{"compound": "amorphous InGaZnO_x (In/Ga/Zn molar ratio 3/2/1)", "system": "O atom (bonded to 2 In and 1 Zn; to 3 In without the defect; 3.32 Å from the defect) at an O vacancy (charge 0; the missing O was bonded to 4 In; nearest metals In at 1.7 Å, In at 2.1 Å, In at 2.1 Å, In at 2.3 Å and Ga at 3.3 Å)", "method": "DFT (r2SCAN)", "remark": "such values missed their lab check; a learned potential made the glass", "¹⁷O QCC (C_Q) [MHz]": 5.40, "ηQ": 0.41}
{"compound": "amorphous In-Ga oxide (In:Ga = 2:1)", "system": "O atom (bonded to 1 In and 2 Ga; 3.41 Å from the defect) at interstitial H (charge +1; as a hydroxyl; nearest metals Ga at 2.4 Å, In at 2.6 Å, Ga at 2.8 Å, Ga at 2.9 Å and In at 3.0 Å)", "method": "DFT (r2SCAN)", "remark": "such values missed their lab check; a learned potential made the glass", "¹⁷O QCC (C_Q) [MHz]": 5.07, "ηQ": 0.54}
{"compound": "amorphous In-Ga oxide (In:Ga = 1:5)", "system": "O atom (of a hydroxyl; neighbours Ga at 1.96 Å (which has 5 O), Ga at 2.20 Å (6 O), In at 2.34 Å (4 O); H at 0.970 Å; 0.97 Å from the defect) at interstitial H (charge -1; as a hydroxyl; nearest metals Ga at 2.3 Å, Ga at 2.7 Å, Ga at 2.7 Å, Ga at 2.7 Å and In at 2.8 Å)", "method": "DFT (r2SCAN)", "remark": "such values missed their lab check; a learned potential made the glass; metals trap two of the electrons, and in HSE06 such forms are almost never as stable as charge +1; includes a lasting rearrangement of the glass; the sign means little, as η is near 1", "¹⁷O QCC (C_Q) [MHz]": -5.87, "ηQ": 0.89}
{"compound": "amorphous In-Ga-Zn oxide (In:Ga:Zn = 4:1:1)", "system": "O atom (bonded to 1 In and 2 Zn; 3.71 Å from the defect) at an O vacancy (charge 0; the missing O was bonded to 3 In and 1 Zn; nearest metals In at 1.9 Å, In at 2.2 Å, Zn at 2.5 Å, In at 2.6 Å and Ga at 3.2 Å)", "method": "DFT (r2SCAN)", "remark": "such values missed their lab check; a learned potential made the glass", "¹⁷O QCC (C_Q) [MHz]": 4.59, "ηQ": 0.26}
{"compound": "amorphous Ga-Zn mixed oxide with a molar Ga-to-Zn ratio of 1:5", "system": "O atom (bonded to 4 Zn; 3.37 Å from the defect) at an O vacancy (charge +2; the missing O was bonded to 4 Zn; nearest metals Zn at 2.3 Å, Zn at 2.4 Å, Zn at 2.6 Å, Zn at 3.3 Å and Zn at 3.4 Å)", "method": "HSE06 on r2SCAN geometries", "remark": "such values missed their lab check; a learned potential made the glass; the sign means little, as η is near 1", "¹⁷O QCC (C_Q) [MHz]": 3.54}
{"compound": "amorphous In-Zn oxide (In:Zn = 1:2)", "system": "O atom (bonded to 2 In and 2 Zn; 3.64 Å from the defect) at interstitial H (charge -1; as a hydroxyl; nearest metals Zn at 2.3 Å, Zn at 2.4 Å, In at 2.8 Å, Zn at 3.0 Å and In at 3.0 Å)", "method": "DFT (r2SCAN)", "remark": "such values missed their lab check; a learned potential made the glass; it may ionize in a larger cell; metals trap two of the electrons, and in HSE06 such forms are almost never as stable as charge +1; the sign means little, as η is near 1", "¹⁷O QCC (C_Q) [MHz]": -1.98, "ηQ": 0.90}
{"compound": "amorphous In-Ga mixed oxide with a molar In-to-Ga ratio of 3:1", "system": "O atom (bonded to 2 In and 1 Ga; 3.52 Å from the defect) at an O vacancy holding two H (charge +2; as one H on metal and a hydroxyl; the missing O was bonded to 2 In and 2 Ga; nearest metals Ga at 1.8 Å, In at 2.4 Å, Ga at 2.4 Å, In at 2.4 Å and Ga at 3.4 Å)", "method": "HSE06 on r2SCAN geometries", "remark": "such values missed their lab check; a learned potential made the glass", "¹⁷O QCC (C_Q) [MHz]": 5.66}
{"compound": "amorphous In-Zn mixed oxide with a molar In-to-Zn ratio of 5:1", "system": "O atom (bonded to 3 In and 1 Zn; 3.89 Å from the defect) at an O vacancy with one H 4.1 Å away (charge +1; as H on metal; the missing O was bonded to 4 In; the metals nearest to the vacant site are In at 2.2 Å, In at 2.3 Å, In at 2.5 Å, In at 2.7 Å and Zn at 2.9 Å)", "method": "LAK on r2SCAN geometries", "remark": "such values missed their lab check; a learned potential made the glass", "¹⁷O QCC (C_Q) [MHz]": 1.75}
{"compound": "amorphous InGaZnO_x (In/Ga/Zn molar ratio 1/3/2)", "system": "O atom (bonded to 2 In and 1 Ga; 3.21 Å from the defect) at interstitial H (charge +1; as a hydroxyl; nearest metals Ga at 2.5 Å, Ga at 2.5 Å, Ga at 3.3 Å, Zn at 3.4 Å and Ga at 3.5 Å)", "method": "LAK on r2SCAN geometries", "remark": "such values missed their lab check; a learned potential made the glass", "¹⁷O QCC (C_Q) [MHz]": 5.21}
{"compound": "amorphous InGaZnO_x (In/Ga/Zn molar ratio 2/3/1)", "system": "O atom (bonded to 2 Ga and 1 Zn; 3.01 Å from the defect) at an O vacancy (charge 0; the missing O was bonded to 3 In; nearest metals In at 1.4 Å, In at 2.1 Å, In at 2.2 Å, Ga at 3.1 Å and Zn at 3.3 Å)", "method": "LAK on r2SCAN geometries", "remark": "such values missed their lab check; a learned potential made the glass", "¹⁷O QCC (C_Q) [MHz]": 5.47}
{"compound": "amorphous In-Ga-Zn oxide (In:Ga:Zn = 1:4:1)", "system": "O atom (bonded to 3 Ga; 2.89 Å from the defect) at an O vacancy (charge +2; the missing O was bonded to 2 Ga and 1 Zn; nearest metals Ga at 2.2 Å, Zn at 2.5 Å, Ga at 2.9 Å, Ga at 3.0 Å and Ga at 3.2 Å)", "method": "LAK on r2SCAN geometries", "remark": "such values missed their lab check; a learned potential made the glass; includes a lasting rearrangement of the glass", "¹⁷O QCC (C_Q) [MHz]": 5.50}
{"compound": "amorphous Ga-Zn mixed oxide with a molar Ga-to-Zn ratio of 1:1", "system": "O atom (bonded to 2 Ga and 2 Zn at 1.81 to 2.48 Å), defect-free quenched configuration #7", "method": "r2SCAN with semicore states", "remark": "such values missed their lab check; a learned potential made the glass", "¹⁷O QCC (C_Q) [MHz]": 4.35}
{"compound": "amorphous InGaZnO_x (In/Ga/Zn molar ratio 5/1/3)", "system": "O atom (bonded to 2 In and 2 Zn; to 2 In and 1 Zn without the defect; 2.53 Å from the defect) at an O vacancy holding one H (charge -1; as H on metal; the missing O was bonded to 2 In and 2 Zn; nearest metals In at 1.7 Å, In at 2.0 Å, Zn at 2.3 Å, Zn at 2.9 Å and Ga at 3.6 Å)", "method": "LAK on r2SCAN geometries", "remark": "such values missed their lab check; a learned potential made the glass; it may ionize in a larger cell; metals trap two of the electrons, and in HSE06 such forms are almost never as stable as charge +1", "¹⁷O QCC (C_Q) [MHz]": 2.41}
{"compound": "amorphous InGaZnO_x (In/Ga/Zn molar ratio 10/1/1)", "system": "O atom (bonded to 3 In; 2.13 Å from the defect) at interstitial H (charge +1; as a hydroxyl; nearest metals In at 2.5 Å, In at 2.6 Å, In at 2.6 Å, In at 2.8 Å and In at 3.1 Å)", "method": "LAK on r2SCAN geometries", "remark": "such values missed their lab check; a learned potential made the glass; includes a lasting rearrangement of the glass", "¹⁷O QCC (C_Q) [MHz]": 2.96}
{"compound": "amorphous In-Zn mixed oxide with a molar In-to-Zn ratio of 1:5", "system": "O atom (neighbours Zn at 1.94 Å (which has 4 O), Zn at 2.02 Å (4 O), In at 2.11 Å (5 O), In at 2.31 Å (5 O); 2.4 Å from the defect) at an O vacancy (charge +2; the missing O was bonded to 2 In and 2 Zn; nearest metals Zn at 2.3 Å, Zn at 2.4 Å, In at 2.4 Å, In at 2.7 Å and Zn at 2.9 Å)", "method": "HSE06 on r2SCAN geometries", "remark": "such values missed their lab check; a learned potential made the glass", "¹⁷O QCC (C_Q) [MHz]": -1.68, "ηQ": 0.31}
{"compound": "amorphous InGaZnO_x (In/Ga/Zn molar ratio 1/1/2)", "system": "O atom (bonded to 1 Ga and 2 Zn; to 2 Ga and 1 Zn without the defect; 3.57 Å from the defect) at an O vacancy with one H 2.1 Å away (charge -1; as H on metal; the missing O was bonded to 2 Ga and 1 Zn; the metals nearest to the vacant site are Ga at 1.4 Å, Ga at 1.4 Å, Zn at 2.1 Å, In at 3.1 Å and Zn at 3.1 Å)", "method": "HSE06 on r2SCAN geometries", "remark": "such values missed their lab check; a learned potential made the glass; metals trap two of the electrons, and in HSE06 such forms are almost never as stable as charge +1; the sign means little, as η is near 1", "¹⁷O QCC (C_Q) [MHz]": -4.67}